substitutional carbon (C_O) near the interface in an amorphous SiO₂-on-InGaZnO₄ stack, both layers amorphous, a-InGaZnO₄ side of interface 2, d = 6.4 Å by TASK (remark: one site in one model; includes a wider rearrangement of the stack; an unsure charge correction; its depth differs with its charge; the same calculation in HSE06 missed its lab check) => (+6/+4) charge transition level above the VBM of amorphous InGaZnO₄ 1.38 eV